DFT results

Within DFT (r2SCAN), the (11-20) surface of Ag6SiF12 (R-3) (ending in AgF over Ag) is found to have a vacuum work function of 6.35 eV.
Within DFT (r2SCAN), the (100) surface of PdIn (Pm-3m) (ending in half a plane of Pd over In) is found to have a vacuum work function of 4.49 eV.
Ti2Pt2GaBi (112) (I-42d) (top layer a half layer of Ti, then Ti and Pt) was studied in DFT (r2SCAN), where its vacuum work function equals 3.43 eV.
Within DFT (r2SCAN), AgCu2PSe4 (110) (I-42m) (top layer AgPSe2, then Se) is found to have a vacuum work function of 5.57 eV.
The (110) surface of ZrCu4Ag (F-43m) (ending in half a plane of Cu over ZrCu2Ag) was studied in DFT (r2SCAN), where its vacuum work function equals 4.48 eV.
Within DFT (r2SCAN), Mg5Rh2 (10-10) (P63/mmc) (top layer Mg, then 2 Rh) is found to have a vacuum work function of 3.90 eV.
zinc-blende CoN (111) (top layer N, then Co) was studied in DFT (r2SCAN), where its vacuum work function equals 5.78 eV.
Y4PdGa12 (100) (Im-3m) (top layer Ga, then Y4Ga2) was studied in DFT (r2SCAN), where its vacuum work function equals 3.51 eV.
Within DFT (r2SCAN), MgPd2Cu (100) (Fm-3m) (top layer a half layer of Pd, then MgCu) is found to have a vacuum work function of 4.01 eV.
Within DFT (r2SCAN), NiCoAsO6 (0001) (P-31c) (top layer a half layer of Ni, then 3 O) is found to have a vacuum work function of 6.59 eV.
Within DFT (r2SCAN), LaRh3Ga2 (10-10) (P6/mmm) (top layer LaRh, then Ga) is found to have a vacuum work function of 3.46 eV.
Within DFT (r2SCAN), ordered Hf1.5Zr0.5Ga (010) (Fmm2) (top layer HfZr, then Hf) is found to have a vacuum work function of 3.38 eV.
TmNiB4 (010) (Pbam) (top layer 2 B, then Tm) was studied in DFT (r2SCAN), where its vacuum work function equals 4.85 eV.
Within DFT (r2SCAN), ordered Fe3Ge0.5Si0.5 (001) (P4/mmm) (top layer 2 Fe, then FeSi) is found to have a vacuum work function of 3.88 eV.
Within DFT (r2SCAN), MgCrPd6 (001) (P4/mmm) (top layer MgPd, then 2 Pd) is found to have a vacuum work function of 4.33 eV.
SrCu2Sn2 (100) (C2/m) (top layer Sr, then Sn) was studied in DFT (r2SCAN), where its vacuum work function equals 2.14 eV.